Calculated properties

Formula & Space group & Theory & Result \\
\hline
C$_{14}$H$_{20}$N$_6$O$_8$S$_2$Zn & P$\bar{1}$ & r2SCAN+rVV10 & pressure derivative of the band gap -20.8 meV/GPa; computed band gap volume deformation potential 0.30 eV; computed direct-gap volume deformation potential a$_V$ 0.29 eV; bulk modulus under hydrostatic loading 14.3 GPa \\
Co2 In1 Nb2 Sb1 & I$\bar{4}$2d & r2SCAN & pressure derivative of the band gap 3.2 meV/GPa; computed band gap volume deformation potential -0.53 eV; computed direct-gap volume deformation potential a$_V$ -0.53 eV; bulk modulus under hydrostatic loading 167 GPa \\
Eu1 K2 O8 P1 W1 & Ibca & r2SCAN & pressure derivative of the band gap 26.9 meV/GPa; computed band gap volume deformation potential -1.40 eV; computed direct-gap volume deformation potential a$_V$ -1.33 eV; logarithmic derivative of the magnetic moment with respect to volume 0.11; bulk modulus under hydrostatic loading 52.3 GPa \\
alpha-MnSO$_4$ & - & r2SCAN+U & pressure derivative of the band gap 28.6 meV/GPa; computed band gap volume deformation potential -1.82 eV; computed direct-gap volume deformation potential a$_V$ 1.47 eV; logarithmic derivative of the magnetic moment with respect to volume 0.06; bulk modulus under hydrostatic loading 63.8 GPa \\
Ag3 F8 Ta1 & C2/c & r2SCAN & pressure derivative of the band gap -24.7 meV/GPa; computed band gap volume deformation potential 1.18 eV; computed direct-gap volume deformation potential a$_V$ 1.18 eV; bulk modulus under hydrostatic loading 47.7 GPa \\
C6H10CoO6 & C2/c & r2SCAN+U+rVV10 & pressure derivative of the band gap -95.8 meV/GPa; computed band gap volume deformation potential 3.20 eV; computed direct-gap volume deformation potential a$_V$ 3.30 eV; logarithmic derivative of the magnetic moment with respect to volume -0.03; bulk modulus under hydrostatic loading 33.4 GPa \\
Bi1 Ca1 O3 & P2$_1$/c & r2SCAN & pressure derivative of the band gap 1.6 meV/GPa; computed band gap volume deformation potential -0.20 eV; computed direct-gap volume deformation potential a$_V$ -0.70 eV; bulk modulus under hydrostatic loading 123 GPa \\
Ba2 Cr1 O6 Sn1 & I4/mmm & r2SCAN+U & pressure derivative of the band gap 1.8 meV/GPa; computed band gap volume deformation potential -0.29 eV; computed direct-gap volume deformation potential a$_V$ -0.29 eV; logarithmic derivative of the magnetic moment with respect to volume 0.51; bulk modulus under hydrostatic loading 164 GPa \\
cubic antiperovskite Rb$_3$AuO & - & r2SCAN+rVV10 & pressure derivative of the band gap -77.9 meV/GPa; computed band gap volume deformation potential 1.57 eV; computed direct-gap volume deformation potential a$_V$ 1.39 eV; bulk modulus under hydrostatic loading 20.1 GPa \\
C$_2$H$_7$GdO$_8$S & P$\bar{1}$ & r2SCAN+rVV10 & pressure derivative of the band gap 78.3 meV/GPa; computed band gap volume deformation potential -4.05 eV; computed direct-gap volume deformation potential a$_V$ -4.60 eV; logarithmic derivative of the magnetic moment with respect to volume 0.00; bulk modulus under hydrostatic loading 51.8 GPa \\
S2 Se1 Sr3 & Immm & r2SCAN+rVV10 & pressure derivative of the band gap -40.4 meV/GPa; computed band gap volume deformation potential 2.08 eV; computed direct-gap volume deformation potential a$_V$ 1.82 eV; bulk modulus under hydrostatic loading 51.5 GPa \\
In2 Li2 S6 Si1 & Cc & r2SCAN & pressure derivative of the band gap -1.7 meV/GPa; computed band gap volume deformation potential 0.05 eV; computed direct-gap volume deformation potential a$_V$ 0.05 eV; bulk modulus under hydrostatic loading 29.7 GPa \\